Simulation summary

Cs2Ge2S5 (C2/c, no. 15), calculated at 300 K
functional: r2SCAN+rVV10
lattice thermal conductivity: 0.37 W/(m K)
isotopically pure lattice thermal conductivity: 0.37 W/(m K)
lattice thermal conductivity in 100 nm grains: 0.32 W/(m K)
lattice thermal diffusivity: 0.30 mm²/s
isochoric heat capacity: 1.21 MJ/(m³ K)
heat capacity weighted anharmonic linewidth percent of frequency: 3.4

Mg4CdS5 (I-4m2), at 300 K
functional: r2SCAN meta-GGA
lattice thermal conductivity: 12 W/(m K)
isotopically pure lattice thermal conductivity: 13 W/(m K)
lattice thermal conductivity in 100 nm grains: 7.1 W/(m K)
lattice thermal diffusivity: 7.8 mm²/s
isochoric heat capacity: 1.58 MJ/(m³ K)
heat capacity weighted anharmonic linewidth percent of frequency: 0.90

Cu3MgScSe4 (P-43m, no. 215), calculated at 300 K
functional: r2SCAN meta-GGA
lattice thermal conductivity: 2.3 W/(m K)
isotopically pure lattice thermal conductivity: 2.3 W/(m K)
lattice thermal conductivity in 100 nm grains: 1.3 W/(m K)
lattice thermal diffusivity: 1.3 mm²/s
isochoric heat capacity: 1.79 MJ/(m³ K)
heat capacity weighted anharmonic linewidth percent of frequency: 3.8

CaCuO2 (P4/mmm, no. 123), calculated at 600 K
functional: r2SCAN meta-GGA
lattice thermal conductivity: 4.9 W/(m K)
isotopically pure lattice thermal conductivity: 4.9 W/(m K)
lattice thermal conductivity in 100 nm grains: 4.3 W/(m K)
lattice thermal diffusivity: 1.4 mm²/s
isochoric heat capacity: 3.39 MJ/(m³ K)
heat capacity weighted anharmonic linewidth percent of frequency: 7.0

Ba2Mg3H10 (C2/m), at 300 K
functional: r2SCAN meta-GGA
lattice thermal conductivity: 4.1 W/(m K)
isotopically pure lattice thermal conductivity: 4.5 W/(m K)
lattice thermal conductivity in 100 nm grains: 2.7 W/(m K)
lattice thermal diffusivity: 2.5 mm²/s
isochoric heat capacity: 1.66 MJ/(m³ K)
heat capacity weighted anharmonic linewidth percent of frequency: 2.4

elpasolite Cs2NaYF6 (Fm-3m, no. 225), calculated at 300 K
functional: r2SCAN meta-GGA
lattice thermal conductivity: 1.0 W/(m K)
isotopically pure lattice thermal conductivity: 1.0 W/(m K)
lattice thermal conductivity in 100 nm grains: 0.91 W/(m K)
lattice thermal diffusivity: 0.50 mm²/s
isochoric heat capacity: 2.07 MJ/(m³ K)
heat capacity weighted anharmonic linewidth percent of frequency: 6.0

La3MnGaS7 (P63, no. 173), calculated at 600 K
functional: r2SCAN meta-GGA
lattice thermal conductivity (a): 0.92 W/(m K)
lattice thermal conductivity (b): 0.92 W/(m K)
lattice thermal conductivity (c): 1.3 W/(m K)

CaCo2F6 (P-31m), at 300 K
functional: r2SCAN+U
lattice thermal conductivity: 6.0 W/(m K)
isotopically pure lattice thermal conductivity: 6.0 W/(m K)
lattice thermal conductivity in 100 nm grains: 4.5 W/(m K)
lattice thermal diffusivity: 2.2 mm²/s
isochoric heat capacity: 2.73 MJ/(m³ K)
heat capacity weighted anharmonic linewidth percent of frequency: 2.4

Zr2Pd2InSb (I-42d, no. 122), calculated at 300 K
functional: r2SCAN meta-GGA
lattice thermal conductivity (a): 12 W/(m K)
lattice thermal conductivity (b): 12 W/(m K)
lattice thermal conductivity (c): 11 W/(m K)

AuGeS (Pmn21, no. 31), calculated at 300 K
functional: r2SCAN meta-GGA
remark: metallic, and in good metals electrons carry most of the heat; the lattice part leaves out scattering by electrons, so may be too high
lattice thermal conductivity: 3.2 W/(m K)
isotopically pure lattice thermal conductivity: 3.2 W/(m K)
lattice thermal conductivity in 100 nm grains: 2.3 W/(m K)
lattice thermal diffusivity: 1.7 mm²/s
isochoric heat capacity: 1.93 MJ/(m³ K)
heat capacity weighted anharmonic linewidth percent of frequency: 2.2

Sr3Fe2O5 (Immm, no. 71), calculated at 600 K
functional: r2SCAN+U
lattice thermal conductivity (a): 2.2 W/(m K)
lattice thermal conductivity (b): 3.5 W/(m K)
lattice thermal conductivity (c): 2.9 W/(m K)

Cu2CoSiS4 (I-42m, no. 121), calculated at 600 K
functional: r2SCAN meta-GGA
lattice thermal conductivity (a): 4.4 W/(m K)
lattice thermal conductivity (b): 4.4 W/(m K)
lattice thermal conductivity (c): 3.5 W/(m K)